Calculated properties

Crystal & Symmetry & Method & Result \\
\hline
La5RuGa2 & Pbam & r2SCAN & La–Ru nearest-neighbor distance 2.72 Å; La–Ga nearest-neighbor distance 3.19 Å \\
CsTi(C2O4)2·5H2O & P21/m & r²SCAN+U+rVV10 & H–O nearest-neighbor distance 0.97 Å; C–O nearest-neighbor distance 1.24 Å; Ti–O nearest-neighbor distance 2.07 Å; Cs–O nearest-neighbor distance 3.07 Å \\
Pu7PBr12 & R-3 & r²SCAN+U & Pu–P nearest-neighbor distance 2.85 Å; Pu–Br nearest-neighbor distance 2.98 Å \\
YCo6Si4 & P-6m2 & r2SCAN & Co–Si nearest-neighbor distance 2.27 Å; Y–Si nearest-neighbor distance 2.89 Å \\
(NH4)2AlB5O10·4H2O & C2221 & r2SCAN & H–O nearest-neighbor distance 0.97 Å; N–H nearest-neighbor distance 1.03 Å; B–O nearest-neighbor distance 1.34 Å; Al–O nearest-neighbor distance 1.75 Å \\
V6GaSi & Amm2 & r2SCAN & V–Si nearest-neighbor distance 2.53 Å; closest V–V contact distance 2.53 Å; V–Ga nearest-neighbor distance 2.54 Å \\
Ca2Pd2Cu & Fdd2 & r2SCAN & Pd–Cu nearest-neighbor distance 2.53 Å; Ca–Pd nearest-neighbor distance 3.00 Å \\
La6PdGa3 & Pnnm & r2SCAN & La–Pd nearest-neighbor distance 2.77 Å; La–Ga nearest-neighbor distance 2.94 Å \\